First-principles data

With transition-state theory on HSE06-D3(BJ)//r²SCAN+rVV10, we obtain for the reaction Ru(tmm)(CO)3 → Ru(tmm)(CO)2* + CO (Ru(tmm)(CO)3 = tricarbonyl(trimethylenemethane)ruthenium) at a full inhibitor layer of CF3COOH (bound by CF3COOH + OH* → C2O2F3* + H2O; 3.4 per nm²) on a-SiO2 (4.1 OH/nm²) (A = 1.45 nm², P = 10 Pa) (remark: not checked against measurements; an unconfirmed saddle; one patch of a glass that a learned potential made; the separated products may be too high; the slab has a lower form; with estimated vibrations) a log10 of the site-normalized net reaction rate in s⁻¹ at 150 °C, with competing channels neglected of -23.5, a log10 of the site-normalized net reaction rate in s⁻¹ at 250 °C, with competing channels neglected of -19.4 and a log10 of the site-normalized net reaction rate in s⁻¹ at 350 °C, with competing channels neglected of -16.5.